DFT results

TASK gives interstitial H near the interface of amorphous Al2O3 on amorphous InGa3Zn2O8 (1.4 Å into the amorphous InGa3Zn2O8 from interface 2, bonded to 1 O at charge +1, bonded to 2 Ga at charge -1) (remark: one site in one model; shallow levels aren't counted) a charge state stable throughout the band gap of amorphous InGa3Zn2O8 of 1 e.

DFT (r2SCAN) predicts that an O vacancy near the interface of amorphous HfO2 on amorphous InGa3Zn2O8 (4.1 Å into the amorphous InGa3Zn2O8 from interface 1, at a site bonded to 1 Ga + 2 In) (remark: one site in one model; shallow levels aren't counted; a nearby site is lower; a lower structure may be missing) has a charge state stable throughout the band gap of amorphous InGa3Zn2O8 of 2 e.